Simulation summary

[DFT-PBEsol] Zn3Zr2 (P4/mbm), neutral Zr self-interstitial (Zr_i), Zr-rich limit, 30-atom supercell: defect formation energy = 0.8 eV
[hybrid DFT (HSE06)] Ag6Au8Pt (R-3), neutral Pt on the Au site (PtAu) (next to 5 Ag, 7 Au and 1 Pt), 30-atom supercell, referenced to the pure elements (remark: doubtful: it includes the strain energy of another functional's geometry): defect formation energy = 0.1 eV
[hybrid DFT (HSE06)] Pb4Mg2S5Se (Pmm2), neutral S vacancy (VS) (site 2 of 5), 24-atom supercell, referenced to the pure elements: defect formation energy = 2.5 eV
[DFT-PBEsol] Ca2Au4InAl3 (P-4m2), neutral In-on-Au antisite (site 1 of 3), 30-atom cell, from the pure elements: defect formation energy = 1.0 eV
[hybrid DFT (HSE06)] Au4MgBa2Si3 (P-4m2), neutral Mg on the Si site (MgSi) (4-fold site), 40-atom supercell, referenced to the pure elements (remark: doubtful: it includes the strain energy of another functional's geometry): defect formation energy = -0.2 eV
[r²SCAN+rVV10] Ga2InScO6 (Cm), neutral O vacancy (VO) (next to 1 Ga), 30-atom supercell, referenced to the pure elements: defect formation energy = 5.0 eV
[hybrid DFT (HSE06)] Zr6NiGa2 (P-62m), neutral Zr vacancy (14-fold site), 27-atom cell, from the pure elements (remark: doubtful: it includes the strain energy of another functional's geometry): defect formation energy = 2.9 eV
[MS-PBEl] Hf2Ta2NbC5 (I4/mmm), neutral Ta vacancy, 50-atom cell, from the pure elements (remark: doubtful: it includes the strain energy of another functional's geometry): defect formation energy = 4.6 eV